DFT-PBEsol run on rhombohedral MgCu2Se2 in R-3m, no. 166 finished: compression modulus = 77 GPa